Computed values

According to ωB97X-D3(BJ), gaseous Ta(NtBu)H3⁻ (doublet, anion of: (tert-butylimido)trihydridotantalum) has a widest H–Ta–N angle of 114 °.